Relaxed structures from a DFT study of interstitial Ag at the Cd core of the Frank partial of interstitial type in CdTe (F-43m)

They can include metastable forms and reference structures, such as a clean host or a free molecule. Learned potentials proposed many of the starting structures, and made any amorphous part.

The defect in the dipole's cell (AgCd312Te312, charge -1), relaxed in r2SCAN:
625
Lattice="24.1519 -24.6526 0.0031 23.9229 24.6526 -0.1369 0 0 18.5481" pbc="T T T"
Te 25.317 3.313 -0.051
Te 33.536 3.358 -0.094
Cd 28.036 4.236 -0.061
Te 41.41 5.066 -0.125
Te 19.867 7.134 -0.06
Te 28.041 7.095 -0.087
Cd 22.59 8.009 -0.075
Cd 38.517 9.312 -0.134
Te 22.677 10.864 -0.093
Cd 17.416 12.186 -0.074
Te 27.93 -15.615 -0.029
Cd 30.623 -14.762 -0.024
Te 14.686 -12.51 0.007
Te 30.634 -11.947 -0.028
Te 22.636 -11.829 -0.028
Cd 33.405 -11.351 -0.028
Cd 17.258 -11.252 -0.011
Cd 25.306 -10.85 -0.032
Te 33.366 -8.499 -0.033
Te 17.36 -8.411 -0.009
Cd 12.051 -8.161 0.019
Te 25.34 -8.013 -0.033
Cd 36.147 -7.974 -0.029
Cd 19.939 -7.164 -0.024
Cd 28.045 -7.112 -0.034
Te 12.222 -5.336 0.047
Cd 6.765 -5.098 0.009
Te 36.078 -5.094 -0.001
Te 19.965 -4.306 -0.022
Te 28.103 -4.263 -0.032
Cd 30.846 -3.444 -0.03
Cd 22.642 -3.308 -0.029
Te 6.716 -2.28 -0.005
Te 30.843 -0.551 -0.005
Te 22.62 -0.452 -0.034
Cd 17.059 0.313 -0.03
Cd 33.555 0.313 -0.047
Cd 25.341 0.457 -0.027
Te 17.019 3.32 0.023
Cd 19.747 4.248 -0.033
Cd 35.836 5.247 0.037
Te 11.861 8.553 0.026
Cd 14.703 8.767 -0.027
Te 14.641 11.635 -0.044
Cd 11.83 5.795 0.29
Cd 37.883 1.927 1.307
Te 8.086 1.558 2.007
Te 43.146 -2.361 2.13
Cd 40.521 -1.437 2.116
Cd 13.677 -1.037 2.093
Cd 45.512 2.397 2.137
Cd 24.125 23.225 2.148
Te 40.243 -5.801 2.184
Cd 43.002 -5.172 2.174
Te 16.006 -4.685 2.237
Cd 8.068 -1.239 2.221
Te 40.461 1.367 2.206
Cd 5.387 2.397 2.175
Te 12.857 4.106 2.235
Cd 39.975 5.792 2.181
Te 23.961 7.078 2.246
Te 32.099 7.212 2.206
Cd 26.662 8.019 2.233
Cd 34.528 8.737 2.199
Te 26.728 10.872 2.212
Te 18.646 11.074 2.244
Te 34.675 11.572 2.191
Cd 21.374 11.862 2.227
Cd 29.387 11.905 2.199
Te 21.412 14.702 2.203
Te 29.453 14.759 2.185
Cd 24.101 15.602 2.194
Cd 16.088 16.028 2.218
Cd 32.038 15.968 2.183
Te 24.107 18.436 2.171
Cd 26.758 19.419 2.174
Te 24.216 -23.257 2.271
Te 21.399 -19.444 2.298
Cd 24.025 -18.419 2.29
Te 16.019 -16.054 2.32
Te 31.927 -15.749 2.283
Te 23.966 -15.597 2.289
Cd 18.624 -14.898 2.302
Cd 26.625 -14.629 2.284
Te 34.693 -12.355 2.315
Te 18.659 -12.069 2.303
Te 26.637 -11.803 2.288
Cd 13.29 -11.743 2.334
Cd 21.273 -10.925 2.292
Cd 29.341 -10.931 2.288
Te 37.437 -9.063 2.286
Te 21.314 -8.081 2.292
Te 29.37 -8.097 2.286
Cd 15.945 -7.539 2.279
Cd 32.124 -7.368 2.283
Cd 23.985 -7.08 2.289
Te 8.224 -5.855 2.301
Te 32.156 -4.498 2.288
Te 24.031 -4.232 2.284
Cd 34.944 -3.849 2.341
Cd 18.563 -3.397 2.297
Cd 26.74 -3.316 2.289
Te 2.84 -2.398 2.312
Te 34.934 -0.908 2.3
Te 18.504 -0.515 2.296
Te 26.755 -0.46 2.289
Cd 29.481 0.434 2.323
Cd 21.208 0.468 2.28
Te 21.168 3.331 2.283
Te 29.461 3.305 2.255
Cd 23.907 4.222 2.271
Cd 32.14 4.318 2.315
Te 37.417 4.54 2.264
Cd 15.648 4.582 2.265
Te 5.054 5.207 2.267
Cd 7.702 6.098 2.274
Te 15.843 7.5 2.278
Cd 18.595 8.212 2.259
Cd 13.352 12.726 2.276
Te 13.425 -8.907 2.358
Cd 10.801 -4.597 2.361
Cd 10.544 9.474 2.376
Te 10.877 -1.761 2.458
Cd 37.001 -0.003 4.104
Te 39.015 -2.057 4.394
Cd 25.52 -22.239 4.543
Cd 38.911 -4.858 4.51
Cd 44.397 -1.42 4.466
Te 4.015 1.443 4.475
Te 44.291 1.39 4.458
Cd 8.982 2.363 4.537
Te 41.401 5.089 4.5
Cd 11.791 5.469 4.452
Te 28.046 7.093 4.548
Te 35.964 7.94 4.484
Cd 30.709 8.128 4.532
Cd 38.496 9.289 4.503
Te 22.683 10.865 4.544
Te 30.757 11.001 4.518
Cd 25.373 11.8 4.531
Cd 33.281 12.351 4.518
Te 25.429 14.646 4.51
Te 17.375 14.993 4.537
Cd 28.088 15.649 4.504
Cd 20.119 15.692 4.523
Te 20.133 18.515 4.497
Te 28.108 18.49 4.483
Cd 22.813 19.411 4.492
Te 22.87 22.242 4.47
Te 25.308 -19.416 4.599
Cd 20.097 -18.517 4.625
Cd 27.945 -18.439 4.59
Te 20.015 -15.709 4.623
Te 27.925 -15.621 4.596
Cd 30.613 -14.764 4.583
Cd 22.646 -14.65 4.612
Te 14.699 -12.528 4.638
Te 30.631 -11.947 4.604
Te 22.638 -11.821 4.614
Cd 33.395 -11.318 4.631
Cd 17.255 -11.232 4.612
Cd 25.31 -10.846 4.609
Te 9.497 -9.465 4.65
Te 33.362 -8.477 4.61
Te 17.342 -8.388 4.596
Te 25.346 -8.008 4.609
Cd 36.148 -7.969 4.608
Cd 19.935 -7.177 4.61
Cd 28.052 -7.107 4.608
Cd 6.798 -5.069 4.598
Te 36.093 -5.094 4.645
Te 19.975 -4.318 4.597
Te 28.111 -4.258 4.608
Cd 14.691 -3.94 4.629
Cd 30.856 -3.438 4.608
Cd 22.648 -3.308 4.599
Te 6.836 -2.239 4.564
Cd 4.153 -1.375 4.601
Te 22.629 -0.453 4.591
Te 30.885 -0.546 4.632
Cd 17.107 0.414 4.622
Cd 33.604 0.36 4.607
Cd 25.349 0.457 4.604
Cd 41.651 2.302 4.612
Te 25.323 3.312 4.586
Te 33.578 3.332 4.579
Te 16.972 3.363 4.583
Cd 28.045 4.232 4.575
Cd 19.728 4.25 4.591
Cd 35.858 5.095 4.606
Te 8.977 5.168 4.597
Te 19.867 7.135 4.58
Cd 22.591 8.009 4.566
Te 11.844 8.314 4.629
Cd 14.655 8.73 4.582
Te 14.605 11.595 4.595
Cd 17.381 12.156 4.558
Cd 12.027 -8.114 4.678
Te 12.135 -5.282 4.749
Te 14.586 -1.084 4.683
Te 11.722 1.766 4.948
Cd 11.568 -1.092 5.083
Cd 37.731 2.009 5.694
Cd 40.478 -1.386 6.701
Te 40.239 -5.818 6.826
Cd 42.986 -5.157 6.815
Te 43.101 -2.347 6.772
Te 7.678 1.401 6.799
Cd 45.574 2.383 6.756
Cd 39.963 5.786 6.813
Te 32.099 7.199 6.843
Cd 34.549 8.692 6.809
Te 26.726 10.87 6.85
Te 34.685 11.535 6.823
Cd 29.385 11.902 6.838
Te 21.415 14.697 6.84
Te 29.444 14.756 6.826
Cd 24.104 15.602 6.827
Cd 32.02 15.982 6.828
Te 24.124 18.437 6.804
Cd 26.778 19.424 6.799
Cd 24.157 23.243 6.769
Te 24.293 -23.238 6.885
Te 21.408 -19.456 6.935
Te 29.208 -19.399 6.921
Cd 24.027 -18.424 6.916
Te 31.91 -15.711 6.914
Te 23.976 -15.601 6.926
Cd 18.608 -14.886 6.935
Cd 26.637 -14.64 6.922
Te 34.696 -12.401 6.926
Te 18.648 -12.055 6.934
Te 26.639 -11.811 6.925
Cd 21.266 -10.922 6.933
Cd 29.34 -10.939 6.925
Te 37.431 -9.07 6.922
Te 21.308 -8.078 6.93
Te 29.372 -8.103 6.925
Cd 15.974 -7.605 6.944
Cd 32.122 -7.358 6.932
Cd 23.98 -7.076 6.924
Te 16.092 -4.756 6.929
Te 32.159 -4.493 6.929
Te 24.024 -4.229 6.923
Cd 18.609 -3.383 6.916
Cd 26.734 -3.315 6.926
Te 2.874 -2.39 6.904
Cd 8.08 -1.409 6.95
Te 18.548 -0.507 6.917
Te 26.755 -0.461 6.925
Cd 29.486 0.429 6.948
Cd 21.238 0.475 6.91
Te 40.309 1.4 6.871
Cd 5.074 2.446 6.875
Te 21.16 3.337 6.91
Te 29.449 3.299 6.896
Cd 23.899 4.224 6.9
Cd 32.138 4.295 6.885
Te 37.411 4.527 6.884
Cd 7.719 6.151 6.905
Te 23.965 7.079 6.882
Te 15.817 7.487 6.916
Cd 26.668 8.016 6.868
Cd 18.587 8.21 6.896
Cd 10.546 9.408 6.919
Te 18.639 11.069 6.878
Cd 21.37 11.856 6.861
Cd 13.345 12.723 6.917
Cd 16.083 16.014 6.856
Te 16.011 -16.054 6.958
Cd 13.291 -11.769 6.956
Te 13.439 -8.936 6.972
Te 8.161 -5.843 6.951
Cd 34.947 -3.834 6.978
Te 34.926 -0.895 6.956
Cd 15.912 4.537 6.974
Cd 10.695 -4.523 7.083
Te 12.984 4.711 7.103
Te 10.753 -1.754 7.597
Te 12.01 2.121 7.666
Cd 37.035 0.01 8.701
Te 14.542 -0.919 8.82
Cd 9.229 2.521 8.803
Te 39.027 -2.061 9.017
Cd 38.909 -4.855 9.145
Cd 44.407 -1.421 9.085
Te 44.312 1.389 9.068
Te 41.406 5.077 9.124
Te 35.965 7.92 9.119
Cd 38.486 9.29 9.139
Cd 33.29 12.334 9.141
Te 25.416 14.638 9.15
Cd 28.073 15.637 9.143
Te 20.144 18.532 9.128
Te 28.075 18.475 9.132
Cd 22.826 19.421 9.119
Te 22.888 22.251 9.086
Cd 25.46 -22.226 9.247
Te 25.293 -19.404 9.244
Cd 27.931 -18.431 9.242
Te 20.012 -15.707 9.249
Te 27.929 -15.615 9.246
Cd 30.622 -14.764 9.25
Cd 22.644 -14.656 9.243
Te 30.632 -11.949 9.246
Te 22.639 -11.827 9.247
Cd 33.404 -11.353 9.246
Cd 25.309 -10.848 9.242
Te 33.364 -8.501 9.241
Te 25.342 -8.011 9.241
Cd 36.145 -7.97 9.246
Cd 28.047 -7.108 9.241
Te 28.109 -4.26 9.241
Cd 14.668 -3.76 9.158
Cd 30.852 -3.432 9.244
Cd 22.642 -3.308 9.244
Te 22.622 -0.452 9.238
Cd 17.058 0.313 9.244
Cd 33.598 0.365 9.238
Cd 25.346 0.455 9.242
Te 3.939 1.431 9.228
Cd 41.663 2.28 9.183
Te 25.312 3.31 9.22
Te 33.552 3.332 9.199
Cd 19.747 4.248 9.24
Cd 28.033 4.229 9.209
Cd 35.848 5.066 9.22
Te 9.057 5.261 9.215
Te 19.866 7.134 9.214
Te 28.046 7.09 9.185
Cd 22.589 8.008 9.199
Cd 30.713 8.122 9.162
Cd 14.703 8.765 9.247
Te 22.675 10.863 9.183
Te 30.759 10.996 9.153
Te 14.641 11.633 9.23
Cd 25.366 11.793 9.167
Cd 17.416 12.181 9.201
Te 17.391 15.013 9.176
Cd 20.134 15.711 9.157
Cd 20.093 -18.516 9.251
Te 14.685 -12.525 9.283
Cd 17.253 -11.259 9.263
Te 9.504 -9.48 9.272
Te 17.36 -8.415 9.265
Cd 12.052 -8.164 9.297
Cd 19.937 -7.165 9.25
Te 12.222 -5.339 9.322
Cd 6.762 -5.096 9.284
Te 36.091 -5.096 9.279
Te 19.965 -4.307 9.252
Te 6.716 -2.278 9.27
Cd 4.056 -1.388 9.259
Te 30.876 -0.544 9.269
Te 17.018 3.319 9.297
Te 11.86 8.552 9.3
Cd 11.83 5.794 9.565
Cd 37.735 1.985 10.343
Cd 40.49 -1.371 11.311
Te 8.086 1.559 11.281
Cd 42.993 -5.151 11.448
Te 43.11 -2.342 11.398
Cd 13.677 -1.037 11.367
Cd 5.387 2.397 11.447
Cd 45.507 2.393 11.403
Cd 39.963 5.775 11.432
Cd 34.553 8.692 11.435
Te 24.105 18.436 11.446
Cd 26.756 19.419 11.45
Cd 24.123 23.226 11.425
Te 24.214 -23.257 11.544
Te 40.245 -5.813 11.462
Te 16.006 -4.689 11.511
Cd 8.068 -1.239 11.496
Te 40.344 1.414 11.484
Te 29.436 3.298 11.532
Te 12.857 4.104 11.509
Cd 23.905 4.22 11.542
Cd 32.122 4.295 11.497
Te 37.409 4.52 11.509
Cd 15.649 4.581 11.539
Te 5.054 5.207 11.541
Cd 7.702 6.096 11.548
Te 23.961 7.076 11.518
Te 32.099 7.199 11.48
Cd 26.662 8.015 11.501
Cd 18.595 8.212 11.534
Te 26.727 10.869 11.484
Te 18.646 11.073 11.521
Te 34.686 11.536 11.46
Cd 21.373 11.862 11.503
Cd 29.385 11.905 11.468
Cd 13.35 12.724 11.549
Te 21.411 14.703 11.481
Te 29.452 14.759 11.458
Cd 24.1 15.602 11.468
Cd 16.087 16.02 11.494
Cd 32.036 15.969 11.455
Te 21.393 -19.446 11.574
Cd 24.018 -18.421 11.565
Te 16.015 -16.066 11.585
Te 31.927 -15.75 11.557
Te 23.964 -15.598 11.566
Cd 18.615 -14.903 11.572
Cd 26.623 -14.632 11.559
Te 34.692 -12.357 11.589
Te 18.657 -12.073 11.577
Cd 13.289 -11.756 11.607
Te 26.635 -11.806 11.563
Cd 21.269 -10.927 11.565
Cd 29.338 -10.934 11.562
Te 37.436 -9.066 11.558
Te 13.427 -8.918 11.633
Te 21.312 -8.084 11.565
Te 29.366 -8.101 11.561
Cd 15.945 -7.544 11.553
Cd 32.12 -7.371 11.556
Cd 23.983 -7.083 11.562
Te 8.223 -5.854 11.575
Cd 10.8 -4.596 11.634
Te 32.15 -4.503 11.562
Te 24.029 -4.235 11.557
Cd 34.937 -3.848 11.61
Cd 18.562 -3.399 11.571
Cd 26.737 -3.319 11.56
Te 2.839 -2.398 11.588
Te 34.886 -0.91 11.601
Te 18.504 -0.517 11.57
Te 26.755 -0.465 11.56
Cd 29.483 0.429 11.581
Cd 21.207 0.467 11.551
Te 21.167 3.329 11.557
Te 15.843 7.499 11.553
Te 10.876 -1.761 11.732
Cd 10.544 9.473 11.65
Cd 37.034 -0.004 13.264
Te 39.033 -2.049 13.636
Cd 44.385 -1.422 13.726
Te 4.017 1.443 13.748
Te 44.298 1.388 13.731
Cd 11.791 5.469 13.726
Te 35.967 7.906 13.75
Te 22.86 22.242 13.742
Cd 25.523 -22.238 13.812
Cd 38.91 -4.846 13.773
Te 6.836 -2.239 13.838
Cd 41.65 2.274 13.823
Cd 8.982 2.364 13.812
Te 33.529 3.309 13.82
Cd 35.791 5.054 13.793
Te 41.388 5.073 13.762
Te 28.041 7.092 13.82
Cd 22.592 8.007 13.839
Cd 30.703 8.131 13.786
Cd 38.497 9.269 13.768
Te 22.683 10.863 13.818
Te 30.755 11.003 13.788
Cd 25.373 11.799 13.803
Cd 17.381 12.159 13.835
Cd 33.284 12.344 13.77
Te 25.429 14.645 13.784
Te 17.374 14.996 13.817
Cd 28.087 15.648 13.777
Cd 20.116 15.703 13.797
Te 20.127 18.526 13.771
Te 28.108 18.489 13.756
Cd 22.81 19.411 13.767
Te 25.307 -19.416 13.873
Cd 20.079 -18.522 13.895
Cd 27.944 -18.44 13.864
Te 20.006 -15.713 13.895
Te 27.926 -15.622 13.871
Cd 30.613 -14.764 13.857
Cd 22.638 -14.654 13.886
Te 14.699 -12.546 13.913
Te 30.631 -11.948 13.878
Te 22.634 -11.826 13.888
Cd 33.395 -11.318 13.904
Cd 17.252 -11.24 13.886
Cd 25.305 -10.85 13.883
Te 9.498 -9.471 13.917
Te 33.363 -8.477 13.883
Te 17.341 -8.395 13.871
Cd 12.026 -8.116 13.948
Te 25.341 -8.013 13.883
Cd 36.149 -7.967 13.878
Cd 19.932 -7.181 13.884
Cd 28.047 -7.112 13.882
Cd 6.797 -5.068 13.872
Te 36.094 -5.092 13.912
Te 19.972 -4.322 13.871
Te 28.102 -4.264 13.882
Cd 14.691 -3.941 13.902
Cd 30.845 -3.443 13.878
Cd 22.645 -3.311 13.872
Cd 4.153 -1.374 13.875
Te 30.859 -0.553 13.912
Te 22.626 -0.456 13.864
Cd 33.583 0.329 13.885
Cd 17.107 0.414 13.895
Cd 25.345 0.455 13.872
Te 25.316 3.31 13.862
Te 16.972 3.362 13.857
Cd 19.728 4.249 13.866
Cd 28.035 4.231 13.85
Te 8.978 5.168 13.871
Te 19.867 7.134 13.855
Te 11.845 8.314 13.903
Cd 14.655 8.73 13.857
Te 14.605 11.595 13.869
Te 12.135 -5.284 14.021
Te 14.586 -1.085 13.956
Te 11.722 1.766 14.224
Cd 11.569 -1.092 14.357
Cd 37.698 1.982 14.913
Cd 40.475 -1.33 15.926
Te 43.084 -2.332 16.043
Cd 45.587 2.385 16.018
Cd 34.529 8.703 16.035
Cd 24.155 23.242 16.037
Te 40.23 -5.8 16.103
Cd 42.98 -5.145 16.087
Te 7.678 1.402 16.074
Te 40.291 1.447 16.118
Cd 5.074 2.446 16.149
Cd 32.124 4.317 16.102
Te 37.338 4.547 16.139
Cd 39.992 5.733 16.101
Te 32.086 7.212 16.111
Cd 26.665 8.018 16.139
Te 26.726 10.871 16.123
Te 34.68 11.543 16.086
Cd 21.371 11.857 16.134
Cd 29.385 11.903 16.108
Te 21.415 14.699 16.11
Te 29.445 14.756 16.099
Cd 24.105 15.601 16.101
Cd 16.081 16.028 16.131
Cd 32.021 15.98 16.094
Te 24.125 18.436 16.077
Cd 26.779 19.423 16.073
Te 24.303 -23.238 16.158
Te 21.403 -19.456 16.203
Te 29.209 -19.398 16.195
Cd 24.024 -18.425 16.189
Te 15.997 -16.096 16.231
Te 31.911 -15.71 16.188
Te 23.973 -15.602 16.199
Cd 18.59 -14.903 16.205
Cd 26.635 -14.641 16.195
Te 34.698 -12.4 16.2
Te 18.641 -12.069 16.208
Cd 13.291 -11.768 16.221
Te 26.637 -11.813 16.199
Cd 21.259 -10.931 16.206
Cd 29.339 -10.941 16.199
Te 37.431 -9.067 16.194
Te 13.438 -8.936 16.243
Te 21.304 -8.085 16.205
Te 29.37 -8.106 16.199
Cd 15.974 -7.605 16.217
Cd 32.121 -7.362 16.203
Cd 23.975 -7.081 16.198
Te 8.162 -5.844 16.222
Te 16.091 -4.757 16.203
Te 32.151 -4.495 16.2
Te 24.018 -4.233 16.197
Cd 34.936 -3.836 16.235
Cd 18.608 -3.384 16.189
Cd 26.729 -3.319 16.198
Te 2.872 -2.39 16.177
Cd 8.081 -1.409 16.224
Te 18.547 -0.508 16.191
Te 26.739 -0.464 16.2
Cd 29.463 0.432 16.214
Cd 21.237 0.474 16.183
Te 21.16 3.336 16.185
Te 29.445 3.302 16.172
Cd 23.899 4.223 16.177
Cd 15.913 4.538 16.249
Cd 7.72 6.152 16.179
Te 23.965 7.078 16.157
Te 15.818 7.488 16.19
Cd 18.587 8.211 16.17
Cd 10.547 9.41 16.192
Te 18.64 11.07 16.153
Cd 13.347 12.724 16.19
Te 34.941 -0.898 16.25
Cd 10.695 -4.522 16.355
Te 12.984 4.712 16.377
Te 10.753 -1.754 16.87
Te 12.012 2.123 16.942
Ag 36.198 2.409 17.732
Te 14.542 -0.917 18.094
Cd 37.053 -0.153 18.132
Cd 9.23 2.522 18.078
Te 39.097 -2.05 18.309
Cd 44.409 -1.423 18.349
Te 44.339 1.387 18.339
Cd 38.882 -4.865 18.42
Cd 14.668 -3.758 18.431
Cd 41.698 2.275 18.403
Te 35.938 8.031 18.396
Cd 30.703 8.129 18.435
Te 30.758 11 18.427
Cd 25.367 11.794 18.441
Cd 33.285 12.341 18.407
Te 25.418 14.639 18.423
Te 17.39 15.019 18.448
Cd 28.075 15.637 18.417
Cd 20.135 15.71 18.427
Te 20.144 18.532 18.392
Te 28.077 18.475 18.405
Cd 22.828 19.419 18.391
Te 22.89 22.249 18.356
Cd 25.463 -22.225 18.523
Te 25.294 -19.404 18.515
Cd 20.1 -18.515 18.523
Cd 27.932 -18.431 18.515
Te 20.006 -15.709 18.52
Cd 22.641 -14.658 18.515
Te 9.502 -9.474 18.543
Cd 4.057 -1.389 18.53
Te 3.941 1.43 18.503
Te 9.057 5.262 18.489
